{"compound": "BaGaGe", "space_group": "P-6m2, no. 187", "method": "OFR2", "remark": "doubtful: it includes the strain energy of another functional's geometry", "energy of mixing ΔE_mix (reference states: BaGa2 and BaGe2, both in space group P6/mmm) [meV/atom]": -82.09}